{"formula": "intermetallic BaPdCuAl", "sg": "R3m, #160", "xc": "HSE06", "single-crystal elastic constant C44 [GPa]": -4.97}
{"formula": "ordered ZnGe0.5Si0.5N2", "sg": "I-42m, #121", "xc": "PET-OMat-S (machine-learned potential)", "single-crystal elastic constant C44 [GPa]": 131.6, "Poisson's ratio (Voigt–Reuss–Hill average)": 0.255, "polycrystalline P-wave velocity [km/s]": 7.681, "shear sound speed (polycrystalline) [km/s]": 4.407, "elastic Debye temperature θD [K]": 654.3}
{"formula": "intermetallic RuRhGa2", "sg": "P4/mmm, #123", "xc": "PET-OMAD-S (machine-learned potential)", "single-crystal elastic constant C44 [GPa]": 99.48, "Poisson's ratio (Voigt–Reuss–Hill average)": 0.301, "polycrystalline P-wave velocity [km/s]": 5.498, "shear sound speed (polycrystalline) [km/s]": 2.934, "elastic Debye temperature θD [K]": 411.9}
{"formula": "As2F2O6Se", "sg": "P-3, #147", "xc": "SevenNet-l3i5+D3(BJ) (machine-learned potential)", "single-crystal elastic constant C44 [GPa]": 15.76, "maximum zone-centre vibrational frequency of the computational cell [1/cm]": 796.7, "Poisson's ratio (Voigt–Reuss–Hill average)": 0.218}
{"formula": "scandium aluminum oxide ScAlO3", "sg": "R-3, #148", "xc": "PET-OMat-S (machine-learned potential)", "single-crystal elastic constant C44 [GPa]": 110.3, "Poisson's ratio (Voigt–Reuss–Hill average)": 0.278, "polycrystalline P-wave velocity [km/s]": 9.230, "shear sound speed (polycrystalline) [km/s]": 5.119, "elastic Debye temperature θD [K]": 780.2, "lab value": "ScAlO3 (perovskite, Pnma): longitudinal speed of sound = 10.08 km/s (isotropic aggregate value), transverse speed of sound = 5.72 km/s (isotropic aggregate value)"}
{"formula": "InAl3Sb3As", "sg": "R3m", "xc": "PBEsol", "single-crystal elastic constant C44 [GPa]": 24.31, "Poisson's ratio (Voigt–Reuss–Hill average)": 0.286, "Vickers hardness (empirical model) [GPa]": 4.013, "polycrystalline P-wave velocity [km/s]": 4.398, "shear sound speed (polycrystalline) [km/s]": 2.409, "elastic Debye temperature θD [K]": 260.8}
{"formula": "magnesium indium tin nitride MgIn2SnN4", "sg": "I-42m, #121", "xc": "PET-OMat-S (machine-learned potential)", "single-crystal elastic constant C44 [GPa]": 86.56, "Poisson's ratio (Voigt–Reuss–Hill average)": 0.284, "polycrystalline P-wave velocity [km/s]": 5.818, "shear sound speed (polycrystalline) [km/s]": 3.195, "elastic Debye temperature θD [K]": 427.9}
{"formula": "intermetallic ScPtAgIn", "sg": "F-43m, #216", "xc": "PBEsol", "single-crystal elastic constant C44 [GPa]": 68.89, "intraband plasma frequency ωp (isotropic average) [eV]": 5.055, "direction-averaged resistivity scaling figure of merit (ρ0λ) [10⁻¹⁶ Ω m²]": 11.89, "Poisson's ratio (Voigt–Reuss–Hill average)": 0.377}
{"formula": "Hf2ZrCuN", "sg": "P4/mmm", "xc": "PET-OMat-S (machine-learned potential)", "single-crystal elastic constant C44 [GPa]": 65.10, "Poisson's ratio (Voigt–Reuss–Hill average)": 0.280, "polycrystalline P-wave velocity [km/s]": 5.088, "shear sound speed (polycrystalline) [km/s]": 2.814, "elastic Debye temperature θD [K]": 364.2}
{"formula": "CSc2Se", "sg": "P6_3/mmc, #194", "xc": "PET-OMAD-S (machine-learned potential)", "single-crystal elastic constant C44 [GPa]": 90.85, "Poisson's ratio (Voigt–Reuss–Hill average)": 0.203, "polycrystalline P-wave velocity [km/s]": 6.918, "shear sound speed (polycrystalline) [km/s]": 4.224, "elastic Debye temperature θD [K]": 552.7}
{"formula": "intermetallic RuCuAl2", "sg": "P6_3mc, #186", "xc": "MACE-MPA-0 (machine-learned potential)", "single-crystal elastic constant C44 [GPa]": 35.55, "Poisson's ratio (Voigt–Reuss–Hill average)": 0.312, "polycrystalline P-wave velocity [km/s]": 5.656, "shear sound speed (polycrystalline) [km/s]": 2.955, "elastic Debye temperature θD [K]": 403.1}
{"formula": "MnFe2Co", "sg": "R-3m", "xc": "MACE-MPA-0 (machine-learned potential)", "single-crystal elastic constant C44 [GPa]": 48.68, "Poisson's ratio (Voigt–Reuss–Hill average)": 0.343, "polycrystalline P-wave velocity [km/s]": 4.869, "shear sound speed (polycrystalline) [km/s]": 2.379, "elastic Debye temperature θD [K]": 356.0}
{"formula": "zinc zirconium oxide Zn6ZrO8", "sg": "Fm-3m, #225", "xc": "PBEsol", "single-crystal elastic constant C44 [GPa]": 70.07, "Poisson's ratio (Voigt–Reuss–Hill average)": 0.336, "polycrystalline P-wave velocity [km/s]": 5.922, "shear sound speed (polycrystalline) [km/s]": 2.942, "elastic Debye temperature θD [K]": 445.9}
{"formula": "Be2Cd3SeTe4", "sg": "I-4m2, #119", "xc": "PET-OMat-S+D3(BJ) (machine-learned potential)", "single-crystal elastic constant C44 [GPa]": 19.00, "Poisson's ratio (Voigt–Reuss–Hill average)": 0.340, "polycrystalline P-wave velocity [km/s]": 3.591, "shear sound speed (polycrystalline) [km/s]": 1.770, "elastic Debye temperature θD [K]": 195.4}
{"formula": "ordered Ba0.5Sr0.5AgP", "sg": "P-3m1, #164", "xc": "PBEsol", "single-crystal elastic constant C44 [GPa]": 34.81, "Poisson's ratio (Voigt–Reuss–Hill average)": 0.244, "polycrystalline P-wave velocity [km/s]": 4.383, "shear sound speed (polycrystalline) [km/s]": 2.550, "elastic Debye temperature θD [K]": 292.5}
{"formula": "Ca4ClPTe2", "sg": "I4/mmm, #139", "xc": "PET-OMAD-S (machine-learned potential)", "single-crystal elastic constant C44 [GPa]": 17.83, "Poisson's ratio (Voigt–Reuss–Hill average)": 0.236, "polycrystalline P-wave velocity [km/s]": 4.401, "shear sound speed (polycrystalline) [km/s]": 2.587, "elastic Debye temperature θD [K]": 280.1}
{"formula": "Ga4Al2P5Sb", "sg": "P3m1", "xc": "PBEsol", "single-crystal elastic constant C44 [GPa]": 33.96, "Poisson's ratio (Voigt–Reuss–Hill average)": 0.275, "Vickers hardness (empirical model) [GPa]": 6.054, "polycrystalline P-wave velocity [km/s]": 5.745, "shear sound speed (polycrystalline) [km/s]": 3.199, "elastic Debye temperature θD [K]": 381.2}
{"formula": "intermetallic BaEu4Cd", "sg": "P4/mmm, #123", "xc": "PET-OMat-S (machine-learned potential)", "single-crystal elastic constant C44 [GPa]": 12.42, "Poisson's ratio (Voigt–Reuss–Hill average)": 0.198, "polycrystalline P-wave velocity [km/s]": 2.163, "shear sound speed (polycrystalline) [km/s]": 1.328, "elastic Debye temperature θD [K]": 124.8}
{"formula": "intermetallic SrPd2Al", "sg": "P6_3/mmc, #194", "xc": "SevenNet-l3i5 (machine-learned potential)", "single-crystal elastic constant C44 [GPa]": 18.01, "Poisson's ratio (Voigt–Reuss–Hill average)": 0.346, "polycrystalline P-wave velocity [km/s]": 3.925, "shear sound speed (polycrystalline) [km/s]": 1.904, "elastic Debye temperature θD [K]": 226.6}
{"formula": "CsRbNa2S2", "sg": "P4mm", "xc": "PET-MAD-S 1.6 (machine-learned potential)", "single-crystal elastic constant C44 [GPa]": 10.63, "Poisson's ratio (Voigt–Reuss–Hill average)": 0.276, "polycrystalline P-wave velocity [km/s]": 3.546, "shear sound speed (polycrystalline) [km/s]": 1.974, "elastic Debye temperature θD [K]": 213.4}
{"formula": "tantalum molybdenum aluminum carbide Ta3MoAl2C2", "sg": "P3m1, #156", "xc": "PET-OMAD-S (machine-learned potential)", "single-crystal elastic constant C44 [GPa]": 140.9, "Poisson's ratio (Voigt–Reuss–Hill average)": 0.237, "polycrystalline P-wave velocity [km/s]": 5.663, "shear sound speed (polycrystalline) [km/s]": 3.323, "elastic Debye temperature θD [K]": 456.4}
{"formula": "LiNi2IO6", "sg": "R3", "xc": "SevenNet-0 (machine-learned potential)", "single-crystal elastic constant C44 [GPa]": 28.85, "Poisson's ratio (Voigt–Reuss–Hill average)": 0.273, "polycrystalline P-wave velocity [km/s]": 4.939, "shear sound speed (polycrystalline) [km/s]": 2.762, "elastic Debye temperature θD [K]": 412.5}
{"formula": "CaMgGe", "sg": "P4/nmm", "xc": "PET-OMat-S (machine-learned potential)", "single-crystal elastic constant C44 [GPa]": 33.93, "Poisson's ratio (Voigt–Reuss–Hill average)": 0.203, "polycrystalline P-wave velocity [km/s]": 5.206, "shear sound speed (polycrystalline) [km/s]": 3.176, "elastic Debye temperature θD [K]": 362.1}
{"formula": "ordered ZnS0.2Se0.6Te0.2", "sg": "R3m, #160", "xc": "SevenNet-l3i5 (machine-learned potential)", "single-crystal elastic constant C44 [GPa]": 16.30, "Poisson's ratio (Voigt–Reuss–Hill average)": 0.348, "polycrystalline P-wave velocity [km/s]": 4.031, "shear sound speed (polycrystalline) [km/s]": 1.947, "elastic Debye temperature θD [K]": 225.6}